Within transition-state theory on optB88-vdW//r2SCAN+rVV10 (no better than guessing on published processes), the initial uptake of bis(acetylacetonato)dioxomolybdenum with no inhibitor on TiN(111), with a full layer of O in the places of the next N, and H on one O in three versus amorphous Si3N4 with 4.3 NH2 and 4.3 NH per nm² (precursor supplied at 10 Pa) (remark: r2SCAN+rVV10 missed its lab check on sticking probabilities; first steps on ideal surfaces, not a film's selectivity; one patch of a glass that a learned potential made; the slab has a lower form; this approach missed its lab check on selectivity; uptake on Si3N4 may be too low; uptake on oxidised TiN may be too low) is found to have a log10 of the uptake rate on oxidised TiN over that on Si3N4 (150 °C) of 0.1 and a log10 of the uptake rate on oxidised TiN over that on Si3N4 (350 °C) of -4.4.